Computed values

revTPSS gives GaMgYLa in P4mm, No. 99 (remark: doubtful: it includes the strain energy of another functional's geometry) a formation energy per atom of -0.37 eV/atom.

LAK gives InSeS in C2/m (remark: doubtful: it includes the strain energy of another functional's geometry) a formation energy per atom of -0.64 eV/atom.

r²SCAN predicts that Zn2In2As2SeS in Pm (2 + 2 superlattice) has a formation energy per atom of -0.57 eV/atom.

LDA predicts that Au4AgIn in Cmmm (remark: doubtful: it includes the strain energy of another functional's geometry) has a formation energy per atom of -0.07 eV/atom.

r²SCAN-L gives Ga<sub>3</sub>Al<sub>3</sub>Rh<sub>4</sub>Ir<sub>2</sub> in Pmmm, No. 47 (1 + 1 superlattice) (remark: doubtful: it includes the strain energy of another functional's geometry) a formation energy per atom of -0.80 eV/atom.

MACE-MPA-0 (machine-learned potential) gives Ti3Pd in Pm-3n a formation energy per atom of -0.35 eV/atom.

PBEsol predicts that PdTa<sub>2</sub> in P4/nmm, No. 129 has a formation energy per atom of -0.26 eV/atom.

LDA gives Y<sub>2</sub>C<sub>3</sub>N<sub>6</sub> in C2/m, No. 12 (remark: doubtful: it includes the strain energy of another functional's geometry) a formation energy per atom of -1.08 eV/atom.

HSE06 predicts that Ir<sub>2</sub>LaAsSi in I4mm, No. 107 (remark: doubtful: it includes the strain energy of another functional's geometry) has a formation energy per atom of -1.06 eV/atom.

PET-OMat-S (machine-learned potential) predicts that MgSrSb in I4/mmm, No. 139 has a formation energy per atom of -0.72 eV/atom.

LAK gives In<sub>4</sub>AgNi in P4/mbm, No. 127 (2 + 2 superlattice) (remark: doubtful: it includes the strain energy of another functional's geometry) a formation energy per atom of 0.01 eV/atom.

PBEsol gives AlFe<sub>2</sub>Hf in Fm-3m, No. 225 a formation energy per atom of -0.42 eV/atom.

RPA@r²SCAN predicts that AuCd-type PtNb has a formation energy per atom of -0.69 eV/atom.

r²SCAN gives Ga<sub>2</sub>Ag<sub>3</sub>Cu<sub>3</sub>Ca<sub>4</sub> in R-3m, No. 166 (1 + 1 superlattice) a formation energy per atom of -0.26 eV/atom.

PBEsol gives TiRhCu2Ni2 in Imm2 (1 + 1 superlattice) a formation energy per atom of -0.23 eV/atom.

PBEsol predicts that Nb4Co4InGa in P4/m (1 + 1 superlattice) has a formation energy per atom of -0.23 eV/atom.